Calculated properties

Boltzmann equation in the hybrid HSE06 gives Ga2 S1 Si1 (I-42d) (temperature: 300) an average lattice thermal conductivity at room temperature (HSE06) of 12.2 W/m·K, a κ_L along the lowest-κ direction at room temperature (HSE06, BTE) of 11.81 W/m·K, a lattice thermal conductivity anisotropy ratio κ_max/κ_min at room temperature (BTE, HSE06) of 1.10, an average fractional linewidth Γ/ω at room temperature from the HSE06 phonon BTE of 1.55 % and a coherence fraction κ_C/κ_L at room temperature (HSE06, BTE) of 1.45 %.